Computed values

Crystal  System  Method  Remark  Common logarithm of the forward reaction rate coefficient (per second, from the adsorbed state) at 250 °C
amorphous HfO2 with 6.7 OH/nm²  reaction O-H* + HfCl4 → O-HfCl3* + HCl at a full inhibitor layer of 1,2-ethanedithiol (bound by ethanedithiol + OH* → C2H5S2* + H2O; 3.3 per nm²), 10 Pa gas pressure, 1.19 nm² cell  transition-state theory on rev-vdW-DF2//r2SCAN+rVV10  not checked against measurements; an unconfirmed saddle; one patch of a glass that a learned potential made; with estimated vibrations  1.1
bare Ru(0001)  reaction Ru(tmm)(CO)3 → Ru(tmm)(CO)2* + CO* (Ru(tmm)(CO)3 = tricarbonyl(trimethylenemethane)ruthenium) at a full inhibitor layer of (3-aminopropyl)triethoxysilane (bound by APTES → SiC9H22NO3* + ½ H2; 1.3 per nm²), 1.57 nm² cell, gas at 10 Pa  transition-state theory on optB88-vdW//r2SCAN+rVV10  not checked against measurements; from a constrained structure, not a true saddle; the inhibitors move aside, over an unknown barrier; the rate leaves out the wait in a deeper state, so may be far too fast; the top may be a constrained point on the way into the layer; with estimated vibrations  7.1
TiN(111), with a full layer of O in the places of the next N, and H on one O in three, carrying the product of O-H* + CoCp(CO)2 → O-Co(CO)2* + CpH  reaction Co(CO)2* + H2 → CoH(CO)2* + H* (with that H on an atom that held the fragment), 10 Pa gas pressure, 0.93 nm² cell  transition-state theory on rev-vdW-DF2//r2SCAN+rVV10  not checked against measurements; includes a rearrangement of the surface; the precursor's own reaction is doubtful; with estimated vibrations  7.0
bare Cu(111)  reaction [C4H7O2]* + Ru(tmm)(CO)3 → [C4H7O2]Ru(tmm)(CO)2* + CO (Ru(tmm)(CO)3 = tricarbonyl(trimethylenemethane)ruthenium) at a full inhibitor layer of butanoic acid (bound by nPrCOOH → C4H7O2* + ½ H2; 6.1 per nm²), 1.48 nm² cell, gas at 10 Pa  transition-state theory on rev-vdW-DF2//r2SCAN+rVV10  not checked against measurements; from a constrained structure, not a true saddle; with estimated vibrations  -29.9
clean W(110)  reaction [C3H4F3S]* + Hf(NMe2)4 → NMe2* + [C3H4F3S]Hf(NMe2)3 (Hf(NMe2)4 = tetrakis(dimethylamido)hafnium) at a full inhibitor layer of CF3C2H4SH (bound by CF3C2H4SH → C3H4SF3* + ½ H2; 6.1 per nm²), 10 Pa gas pressure, 1.48 nm² cell  transition-state theory on rev-vdW-DF2//r2SCAN+rVV10  not checked against measurements; an inhibitor lifts off the surface, over an unknown barrier; from a constrained structure, not a true saddle; with estimated vibrations  -87.2
amorphous MoO3 with 4.1 OH/nm² (model of the native oxide on Mo)  reaction [C5H4N]H* + Hf(NMe2)4 → [C5H4N]Hf(NMe2)3* + HNMe2 (Hf(NMe2)4 = tetrakis(dimethylamido)hafnium) at a full inhibitor layer of pyridine (bound by pyridine → C5H4N* + H*; 2.0 per nm²), 10 Pa gas pressure, 1.46 nm² cell  transition-state theory on HSE06-D3(BJ)//r2SCAN+rVV10  not checked against measurements; from a constrained structure, not a true saddle; its electronic state is in doubt; one patch of a glass that a learned potential made; with estimated vibrations  7.5
amorphous SiO2 with 4.1 OH per nm²  reaction O-H* + CCTBA → O-Co2(CO)6(C6H10·H)* (CCTBA = dicobalt hexacarbonyl tert-butylacetylene) at a full inhibitor layer of (dimethylamino)trimethylsilane (bound by SiMe3(NMe2) + H* → SiC3H9* + C2H7N; 2.8 per nm²), 1.45 nm² cell, gas at 10 Pa  transition-state theory on optB88-vdW//r2SCAN+rVV10  not checked against measurements; a structure isn't fully relaxed; from a constrained structure, not a true saddle; one patch of a glass that a learned potential made; other bonds change too; the slab has a lower form; with estimated vibrations  -28.7
amorphous Al2O3 with 7.2 OH per nm²  reaction [C6H5N]H* + ZnEt2 → [C6H5N]ZnEt* + C2H6 (ZnEt2 = diethylzinc) at a full inhibitor layer of aniline (bound by aniline + OH* → C6H6N* + H2O; 4.5 per nm²), less one molecule per cell,, 1.11 nm² cell, gas at 10 Pa  transition-state theory on optB88-vdW//r2SCAN+rVV10  not checked against measurements; an unconfirmed saddle; crowded by its periodic images; one patch of a glass that a learned potential made; the slab has a lower form; with estimated vibrations  -3.2
wurtzite CoO(0001) with 5.7 bridging OH per nm² (a model of cobalt's native oxide)  reaction Ru(tmm)(CO)3 → Ru(tmm)(CO)2* + CO (Ru(tmm)(CO)3 = tricarbonyl(trimethylenemethane)ruthenium) at a full inhibitor layer of (dimethylamino)trimethylsilane (bound by SiMe3(NMe2) + H* → SiC3H9* + C2H7N; 2.8 per nm²), 1.40 nm² cell, gas at 10 Pa  transition-state theory on optB88-vdW//r2SCAN+rVV10  not checked against measurements; from a constrained structure, not a true saddle; this method nearly closes the oxide's gap; with estimated vibrations  -21.0
amorphous Si3N4 with 4.3 F and 4.3 NH per nm²  reaction F* + Hf(MeCp)2Me(OMe) → OMe* + Hf(MeCp)2MeF (Hf(MeCp)2Me(OMe) = methoxo(methyl)bis(methylcyclopentadienyl)hafnium), 1.16 nm² cell, gas at 10 Pa  transition-state theory on rev-vdW-DF2//r2SCAN+rVV10  this method missed its lab check on sticking probabilities; a higher saddle may lie on the way; its edge-sharing tetrahedra may be unusually reactive; one patch of a glass that a learned potential made; the slab has a lower form  -0.4